Calculated properties

r²SCAN on HSE06 geometries run on α-quartz SiO2 in P3221, B on Si's site next to C on O's site, charge -1, spin 1, about C1 symmetry, nucleus: O with 1 B at 1.47 Å and 1 Si at 1.57 Å, 2.5 Å from the atom with the most spin finished: quadrupolar coupling constant χ of oxygen-17 = -5.68 MHz, spin density integrated over the atom's Voronoi cell = 0.031 electrons